1. SnSi7Ge3C5 (space group Cm): r2SCAN meta-GGA (remark: doubtful: the cell and its end members may not have kept one structure) energy of mixing from SnSi7Ge8 and SnSi7C8 in the I-4m2 structure 462.3 meV/atom